- the reaction SiOC(CH3)(CHC(CH3)(O))* → acac* + Si* on Ru/Si-terminated CsCl-type RuSi(110), acac: acetylacetonate: harmonic transition-state theory on optB88-vdW//rev-vdW-DF2 (remark: the same calculation in rev-vdW-DF2 missed its lab check on barriers) base-10 logarithm of the forward reaction rate constant in s⁻¹ at 200 °C 4.7, base-10 logarithm of the forward reaction rate constant in s⁻¹ at 300 °C 6.0, base-10 logarithm of the forward reaction rate constant in s⁻¹ at 400 °C 7.0, 300 °C reverse rate constant per site at unit coverages, log10(k/s⁻¹) 10.4
- reaction Ru(Me-amd)2(CO)* → Ru(Me-amd)2* + CO* on Ru(10-11), Me-amd: N,N'-dimethylacetamidinate: harmonic transition-state theory on r2SCAN+rVV10//rev-vdW-DF2 (remark: the same calculation in rev-vdW-DF2 missed its lab check on barriers) base-10 logarithm of the forward reaction rate constant in s⁻¹ at 200 °C 10.6, base-10 logarithm of the forward reaction rate constant in s⁻¹ at 300 °C 11.1, base-10 logarithm of the forward reaction rate constant in s⁻¹ at 400 °C 11.4, 300 °C reverse rate constant per site at unit coverages, log10(k/s⁻¹) 6.1
- the reaction CCHCHCC* → CHCHC* + C2* on Al/Sc-terminated Al3Sc(111): harmonic transition-state theory on rev-vdW-DF2 (remark: this method missed its lab check on barriers; the surface itself rearranges) base-10 logarithm of the forward reaction rate constant in s⁻¹ at 200 °C 2.8, base-10 logarithm of the forward reaction rate constant in s⁻¹ at 300 °C 4.4, base-10 logarithm of the forward reaction rate constant in s⁻¹ at 400 °C 5.5, 300 °C reverse rate constant per site at unit coverages, log10(k/s⁻¹) 3.6
- the reaction HCl* → Cl* + H* on Mo(110) precovered with 8.0 Cl per nm², 1.12 nm² cell: harmonic transition-state theory on optB88-vdW//rev-vdW-DF2 (remark: the same calculation in rev-vdW-DF2 missed its lab check on clean surfaces' barriers; the layer rearranges into a higher form than its reference, and a lower one may exist; the saddle is mainly another motion than the bond's breaking) base-10 logarithm of the forward reaction rate constant in s⁻¹ at 200 °C 7.5, base-10 logarithm of the forward reaction rate constant in s⁻¹ at 300 °C 8.2, base-10 logarithm of the forward reaction rate constant in s⁻¹ at 400 °C 8.7, 300 °C reverse rate constant per site at unit coverages, log10(k/s⁻¹) -0.5
- ZnCl2* → ZnCl* + Cl* on Rh(111): harmonic transition-state theory on optB88-vdW//rev-vdW-DF2 (remark: the same calculation in rev-vdW-DF2 missed its lab check on barriers) base-10 logarithm of the forward reaction rate constant in s⁻¹ at 200 °C 10.9, base-10 logarithm of the forward reaction rate constant in s⁻¹ at 300 °C 11.2, base-10 logarithm of the forward reaction rate constant in s⁻¹ at 400 °C 11.4, 300 °C reverse rate constant per site at unit coverages, log10(k/s⁻¹) 8.6, log10 of the reactive sticking probability at 300 °C 0.0
- reaction AlH3(N(CH3)3)* → AlH3* + N(CH3)3* on Ir(111) precovered with 11.6 Al per nm², slab area 1.03 × 10⁻¹⁴ cm² per cell: harmonic transition-state theory on RPBE//rev-vdW-DF2 (remark: the surface itself rearranges; an adsorbed state may be short-lived; the barrier may be too high, as the path starts above the reactants' lowest state; the saddle has no imaginary mode on a rigid slab; the search may have missed a lower arrangement of the layer; may be too fast, as any rise to the separated fragments isn't counted) base-10 logarithm of the forward reaction rate constant in s⁻¹ at 200 °C 8.0, base-10 logarithm of the forward reaction rate constant in s⁻¹ at 300 °C 8.8, base-10 logarithm of the forward reaction rate constant in s⁻¹ at 400 °C 9.4
- fluorine abstraction from adsorbed Al(CH3CH(CH2)CH3)2F by the aluminum/nickel-terminated (110) face of NiAl to leave Al(CH3CH(CH2)CH3)2 and F on the surface: harmonic transition-state theory on optB88-vdW//rev-vdW-DF2 (remark: the same calculation in rev-vdW-DF2 missed its lab check on barriers; no saddle was found on the path) base-10 logarithm of the forward reaction rate constant in s⁻¹ at 200 °C 7.4, base-10 logarithm of the forward reaction rate constant in s⁻¹ at 300 °C 8.7, base-10 logarithm of the forward reaction rate constant in s⁻¹ at 400 °C 9.6, log10 of the reactive sticking probability at 300 °C 0.0
- dissociation of CH3CH(CH3)CH3* into CH3C(CH3)CH3* and H* on N-terminated ε-TaN(10-11): harmonic transition-state theory on RPBE//rev-vdW-DF2 base-10 logarithm of the forward reaction rate constant in s⁻¹ at 200 °C 4.0, base-10 logarithm of the forward reaction rate constant in s⁻¹ at 300 °C 5.5, base-10 logarithm of the forward reaction rate constant in s⁻¹ at 400 °C 6.5, 300 °C reverse rate constant per site at unit coverages, log10(k/s⁻¹) 5.4, log10 of the reactive sticking probability at 300 °C -11.2
- CH3CH(CH2)NCHCNC(CH2)CH2* → CH3CH(CH)NCHCNC(CH2)CH2* + H* on Ni(111): harmonic transition-state theory on rev-vdW-DF2 (remark: this method missed its lab check on barriers) base-10 logarithm of the forward reaction rate constant in s⁻¹ at 200 °C 9.9, base-10 logarithm of the forward reaction rate constant in s⁻¹ at 300 °C 10.5, base-10 logarithm of the forward reaction rate constant in s⁻¹ at 400 °C 11.0, 300 °C reverse rate constant per site at unit coverages, log10(k/s⁻¹) 7.9
- reaction N(CH3)2* + HI* → HN(CH3)2* + I* on W(110): harmonic transition-state theory on rev-vdW-DF2 (remark: this method missed its lab check on barriers) log10 k_fwd (s⁻¹ per site, unit coverages) at 200 °C 8.2, log10 k_fwd (s⁻¹ per site, unit coverages) at 300 °C 9.0, log10 k_fwd (s⁻¹ per site, unit coverages) at 400 °C 9.7, 300 °C reverse rate constant per site at unit coverages, log10(k/s⁻¹) -3.6
- transfer of one chlorine atom from adsorbed MoO(OH)Cl2 to the Mo/N-terminated β-Mo2N(001) surface to leave adsorbed MoO(OH)Cl: harmonic transition-state theory on r2SCAN+rVV10//rev-vdW-DF2 (remark: the same calculation in rev-vdW-DF2 missed its lab check on barriers) base-10 logarithm of the forward reaction rate constant in s⁻¹ at 200 °C 7.9, base-10 logarithm of the forward reaction rate constant in s⁻¹ at 300 °C 8.8, base-10 logarithm of the forward reaction rate constant in s⁻¹ at 400 °C 9.5, 300 °C reverse rate constant per site at unit coverages, log10(k/s⁻¹) 8.7
- surface dissociation step CHNH* + * → CNH* + H* on Co/Si-terminated CoSi2(110): harmonic transition-state theory on RPBE//rev-vdW-DF2 base-10 logarithm of the forward reaction rate constant in s⁻¹ at 200 °C -2.1, base-10 logarithm of the forward reaction rate constant in s⁻¹ at 300 °C 0.6, base-10 logarithm of the forward reaction rate constant in s⁻¹ at 400 °C 2.4, 300 °C reverse rate constant per site at unit coverages, log10(k/s⁻¹) 3.6
- reaction AlH2(N(CH3)2)* → AlH(N(CH3)2)* + H* on Al-terminated θ-CuAl2(001): harmonic transition-state theory on r2SCAN+rVV10//rev-vdW-DF2 (remark: the same calculation in rev-vdW-DF2 missed its lab check on barriers) base-10 logarithm of the forward reaction rate constant in s⁻¹ at 200 °C 5.0, base-10 logarithm of the forward reaction rate constant in s⁻¹ at 300 °C 6.4, base-10 logarithm of the forward reaction rate constant in s⁻¹ at 400 °C 7.4, 300 °C reverse rate constant per site at unit coverages, log10(k/s⁻¹) 9.1, log10 of the reactive sticking probability at 300 °C 0.0
- reaction EtCpH* → (EtCp)* + H* on Al/Co-terminated CoAl(110), EtCpH: 1-ethylcyclopentadiene: harmonic transition-state theory on rev-vdW-DF2 (remark: this method missed its lab check on barriers) base-10 logarithm of the forward reaction rate constant in s⁻¹ at 200 °C 8.7, base-10 logarithm of the forward reaction rate constant in s⁻¹ at 300 °C 9.7, base-10 logarithm of the forward reaction rate constant in s⁻¹ at 400 °C 10.4, 300 °C reverse rate constant per site at unit coverages, log10(k/s⁻¹) 5.1, log10 of the reactive sticking probability at 300 °C 0.0
- *SiCl4 → *SiCl3 + *Cl on NiSi2(111) (Si-terminated): harmonic transition-state theory on rev-vdW-DF2 (remark: this method missed its lab check on barriers) base-10 logarithm of the forward reaction rate constant in s⁻¹ at 200 °C 5.9, base-10 logarithm of the forward reaction rate constant in s⁻¹ at 300 °C 7.0, base-10 logarithm of the forward reaction rate constant in s⁻¹ at 400 °C 7.8, 300 °C reverse rate constant per site at unit coverages, log10(k/s⁻¹) -2.3, log10 of the reactive sticking probability at 300 °C -5.6
- the reaction Mo(OH)* + H* → Mo* + H2O* on Si-terminated Mo3Si(110): harmonic transition-state theory on r2SCAN+rVV10//rev-vdW-DF2 (remark: the same calculation in rev-vdW-DF2 missed its lab check on barriers; the saddle is only one stage's, and another may be higher; DFT didn't follow the whole path) log10 k_fwd (s⁻¹ per site, unit coverages) at 200 °C -6.9, log10 k_fwd (s⁻¹ per site, unit coverages) at 300 °C -3.5, log10 k_fwd (s⁻¹ per site, unit coverages) at 400 °C -1.1, 300 °C reverse rate constant per site at unit coverages, log10(k/s⁻¹) 5.2